We ran LAK on r2SCAN geometries on a Zn atom (neighbours O at 1.85, 1.85 and 2.13 Å; nearest metal In at 3.23 Å; 1.99 Å from the defect) at an O vacancy (charge +2; the missing O was bonded to 2 In and 1 Zn; nearest metals Zn at 2.0 Å, In at 2.0 Å, In at 2.6 Å, Ga at 3.1 Å and Ga at 3.2 Å) in amorphous InGaZnO4 (cooled at 270 K/ps) (remark: such values missed their lab check; a learned potential made the glass; the sign means little, as η is near 1) and found that its ⁶⁷Zn NMR quadrupolar coupling parameter C_Q is -49.3 MHz and its η (EFG) is 0.97.